First-principles data

compound  symmetry  case  functional  remark  VBM depth below vacuum [eV]
Rb2AgBiCl6(100)  I4/m, tetragonal  11.0 Å film  HISS  -  7.05
Rb2K2OBr2  I4/mmm  (100) surface, 10.3 Å film  HSE06  -  3.38
BeTl2SiTe4  I-42m  (100) surface, 8.3 Å film  HSE06  -  5.82
HfSnPtSe6  Cm, monoclinic  atomically thin sheet, 1 layer  HSE06+D3  -  6.19
Al5NP3As  Imm2  (010) surface, 3.8 Å film  r2SCAN  -  5.64
Zr2N2O(100)  I4/mmm, tetragonal  6.0 Å film  HSE06  -  5.25
SnSTe  Imma  (110) surface, 11.1 Å film  PBEsol  -  5.49
In2GeTe  I-42d  (110) surface, 6.8 Å film  LDA  -  4.78
Ga5As4Sb  I-4  (100) surface, 9.1 Å film  PBEsol  -  4.62
BaCaAsF  -  (101) thin film, about 8 Å thick (on the ordered crystal's own axes), with Zn for the outermost Ca  EV93  -  3.74
ZrPt2S6  C2/m, monoclinic  atomically thin sheet, 2 layers  rVV10  doubtful: the cells may differ in a second way, such as a distortion that only some of them made, so their differences needn't come from the stated change  6.08
FeF2  -  (001) thin film, about 10 Å thick  r2SCAN  not the ground state; doubtful: the result may owe much to the strain of another method's geometry  4.98